DFT results

formula  system  functional  remark  core-level Zr 3d5/2 binding energy (from the vacuum level of the adsorbate-free surface, calibrated to one measured line) [eV]
clean (001) face of ZrO2 in the monoclinic phase  surface Zr atom (bonded to 5 O, and to O of the adsorbate; 1.2 Å below the adsorbate-free surface's top heavy atom; one of 2 alike) beside reacted MoO2Cl2 (split into ClMoO2 (on O and Zr) and Cl (on Zr)), surface coverage 0.93 nm⁻²  r²SCAN ΔSCF on r²SCAN+rVV10 geometries  its lab check passed, but had no case like this; the surface is metastable, as it has a lower form; its calibration, in a metal, may not carry over; other products may be lower; less sure for a transition metal in a compound  187.27